With DFT (r2SCAN), we obtain for eta-Ti₄Zn₂N a volume of 13.8 Å³ per atom.
With DFT (r2SCAN), we obtain for B4 N4 Rb1 (P6̄m2) (wavelength: 1550, thickness: 10) a contrast of the reflectance between polarisations at 1550 nm of 78 points.
Calculations on As1 Ba2 K1 O12 Rb2 W2 (P1̄) with r²SCAN0 (remark: without LO-TO splitting) yield a top optical phonon of 989 cm⁻¹.
With an independent-particle absorption spectrum (r²SCAN, shifted to G0W0's gap), we obtain for O44 Sn23 (C2/m) a theoretical height of the onset of absorption above the band gap of 1.87 eV, a birefringence at 589 nm of 0.127 and a refractive index at 589 nm of 2.02.
Calculations on C1 Cr4 N3(404̄1) surface (P6̄m2) with DFT (r2SCAN) yield a surface energy of 2.19 J/m².
With HSEsol, we obtain for tetragonal perovskite PbTiO₃ a theoretical least direct gap of 3.92 eV, a theoretical band gap with spin-orbit coupling of 2.90 eV, a density of 7.95 g/cm³ and an energy above competing phases of -19 meV/atom. In experiments on PbTiO3 (P4mm), the density is 7.78 g/cm³ (ceramic).
Calculations on Cu2 Li1 P3 S3 Si3 (P3₁) with TASK yield a theoretical excess of the least direct gap over the band gap in TASK of 0.45 eV.
Calculations on the (10-1) surface of G-type Nd2Si2O7 (P21/c) with DFT (r2SCAN) yield a surface energy of 0.94 J/m².
With DFT (r2SCAN), we obtain for La2 O10 S1 Se2 (C2/c) a shear modulus of 26 GPa and a Young's modulus of 68 GPa.
Calculations on Ag4 Mn3 O8 (P4₁32) with DFT (r2SCAN) yield a theoretical least direct gap of 1.34 eV and a theoretical band gap with spin-orbit coupling of 1.28 eV.
Calculations on Ag8 F6 S1 (R3̄) with TASK yield a theoretical excess of the least direct gap over the band gap in TASK of 0.19 eV.
With DFT (r2SCAN), we obtain for Ca1 Nb1 O4 Ta1 (Pmc2₁) a density of 7.14 g/cm³, an energy above competing phases of 40 meV/atom and a cohesive energy of 6.85 eV/atom.